With r2SCAN+rVV10, we obtain for the reaction O-H* + Hf(NMe2)4 → O-Hf(NMe2)3* + HNMe2 (Hf(NMe2)4 = tetrakis(dimethylamido)hafnium) at a full inhibitor layer of benzotriazole (bound by benzotriazole + OH* → C6H4N3* + H2O; 4.2 per nm²), less one molecule per cell, on a-HfO2 (6.7 OH/nm²) (A = 1.19 nm² per cell) (remark: a surface atom is drawn up, over an unknown barrier; an unconfirmed saddle; one patch of a glass that a learned potential made) a reacting H-N distance at the transition state of 1.46 Å, a reacting Hf-O distance at the transition state of 2.32 Å, a reacting O-H distance at the transition state of 1.11 Å and a reacting Hf-N distance at the transition state of 2.25 Å.